Crystal, Space group, Case, Theory, Remark, Result, measured
Hf₂VRh, No. 123, "P4/mmm-ordered, unlike-pair fraction 67%", DFT (PBEsol), -, net magnetization 0.4 μ_B/atom, -
MoSeTe, -, "sheet, +0.75% uniaxial strain in its plane, at right angles to a shortest lattice vector", rSCAN, doubtful, ionization potential (IP) 5.8 eV, -
ditantalum nitride, No. 164, -, DFT (PBE), -, N(E) within ~0.2 eV of EF 0.376 states/eV per atom; mean carrier speed at the Fermi energy 6.543 10⁵ m/s, -
CuGaAl, No. 216, -, DFT (PBEsol), without LO-TO splitting, highest-frequency Γ mode without LO–TO splitting 265 cm^-1, -
GeHf₂C₂Sn, No. 44, -, PET-MAD-S 1.6 (machine-learned potential), -, formation enthalpy 0.0 eV per atom, -
zinc-blende Si₀.₅Ge₀.₅, No. 216, -, DFT (PBE), -, computed minimum direct band gap 1.309 eV, -
Cd₃SnS₂Te₂, No. 123, -, vdW-DF-cx, -, N(E) within ~0.2 eV of EF 0.195 states/eV per atom, -
CaFeCO₂, No. 123, -, SevenNet-0 (machine-learned potential), -, Hill-averaged shear modulus GH 69.65 GPa; Young's modulus (Voigt–Reuss–Hill average) 183.4 GPa; c11 266.9 GPa; c12 144.4 GPa; c13 57.98 GPa; c33 456.7 GPa, -
ordered NiSi₀.₂₅Ge₀.₇₅, No. 31, -, DFT (PBEsol), -, N(E) within ~0.4 eV of EF 0.285 states/eV per atom, -
ordered W₀.₅Mo₀.₅Si₂, No. 65, (100) in-plane biaxial strain of -1.5%, DFT-LDA, -, lowest zone-center optical phonon frequency (negative if imaginary) 181.6 cm^-1, -
ordered Ta₀.₅Nb₀.₅N, No. 12, -1.6% strain applied along the [100] axis, DFT (PBE), -, N(E) within ~0.2 eV of EF 0.357 states/eV per atom; elastic strain energy 2.528 meV per atom; longitudinal stress in uniaxial tension (+) or compression (−) -4.615 GPa, -
Bi₂FeAlO₆, No. 25, -, DFT-LDA, not the ground state; doubtful, hole effective mass (harmonic mean over directions) 5.785 m0, -
InAl2N3, P3m1, -, HSE06@PBE, -, computed minimum direct band gap 2.186 eV, -
ordered Hf₀.₅Ti₀.₅O₂, No. 119, (110) in-plane biaxial strain of +1%, RPBE, doubtful, electron effective mass m* 0.85 m0, -
ordered ReSe₀.₅Te₁.₅, No. 156, -, rev-vdW-DF2, -, N(E) within ~0.2 eV of EF 0.939 states/eV per atom; spin polarisation near the Fermi level 11.88 %; largest local magnetic moment (spin contribution) 0.519 μB, -
Na₂NiO₂, No. 139, -, DFT (PBE), without LO-TO splitting, highest-frequency Γ mode without LO–TO splitting 795 cm^-1, -
SnSi₂CGe₂, No. 44, "[001], [100] shear strain component = +1.5%", DFT (PBEsol), -, N(E) within ~0.2 eV of EF 0.235 states/eV per atom; elastic strain energy 0.559 meV per atom; shear stress σs 0.647 GPa, -
PbCl2-type calcium fluoride, -, -3% strain applied along the [010] axis, PBEsol+D3(BJ), -, electron effective mass m* 0.57 m0, -
WCoGe, No. 189, -, DFT (PBEsol), -, lattice parameter along the a axis 5.989 Å; cell parameter along the c axis 3.821 Å; ρ 13.24 g/cm³; mean nearest-neighbour distance 2.402 Å; shortest W–neighbor distance in the first coordination shell 2.553 Å; maximum first-shell W–neighbour separation r_max 3.091 Å, -
bismuth(III) telluride, -, 2D form, DFT (PBEsol), -, electron effective mass m* 0.11 m0, -
α-aluminum, -, -, revPBE, -, N(E) within ~0.2 eV of EF 0.398 states/eV per atom; mean carrier speed at the Fermi energy 15.03 10⁵ m/s; Hill-averaged shear modulus GH 30.85 GPa; Young's modulus (Voigt–Reuss–Hill average) 81.64 GPa; c11 112.0 GPa; c12 59.44 GPa, "shear modulus 25 GPa (fcc, 298 K), Young's modulus 70 GPa (fcc), C11 106.75 GPa (single crystal, 298 K), C12 60.9 GPa (fcc, single crystal, 298 K)"
InGa₂SbBi₂, No. 156, (0001) in-plane biaxial strain of +0.75%, PET-OMAD-S (machine-learned potential), -, cell volume per atom 33 Å³ per atom, -
InGaPSb, P3m1, +3% shear strain between [1-100] and [11-20], DFT (PBEsol), -, mean nearest-neighbour distance 2.541 Å; shortest Ga–neighbor distance in the first coordination shell 2.484 Å; maximum first-shell Ga–neighbour separation r_max 2.656 Å, -
ordered NiGe₀.₅Si₀.₅, No. 11, (100) in-plane biaxial strain of +1.6%, DFT-LDA, -, N(E) within ~0.2 eV of EF 0.312 states/eV per atom, -